DFT results

Formula & Symmetry & System & Method & Result \\
\hline
ZnTi₃O & Cmcm, orthorhombic & - & r2SCAN+rVV10 & net magnetic moment 0.0 μB per atom \\
Al₂Se₃ & Cc, monoclinic & - & the study of doping limits (r2SCAN, against HSE06's band edges) & n-type doping limit below the conduction-band bottom 0.46 eV; p-type doping limit above the valence-band top -0.09 eV; higher doping limit 0.46 eV \\
VMoSi4 & P2 & - & DFT-r2SCAN & formation energy -0.5 eV per atom \\
ZrSn2O6 & P42/mnm & - & DFT-r2SCAN & calculated band gap 3.2 eV \\
Nb₂TaC₃ & C2/m, monoclinic & isolated F impurity & DFT-r2SCAN & heat of solution of F on C's site -2.47 eV; heat of solution of F on C's site at saturation 1.40 eV; change of volume by one atom of F on C's site 5.0 Å³ \\
Rh₇Ta & P4/mmm, tetragonal & - & DFT-r2SCAN & volume 14 Å³ per atom \\
CdHgTe₂ & P-4m2, tetragonal & - & DFT-PBEsol & volume 34 Å³ per atom \\
Pd2Si & P-62m & neutral Pd vacancy, Pd-rich & DFT-r2SCAN & formation energy 1.6 eV \\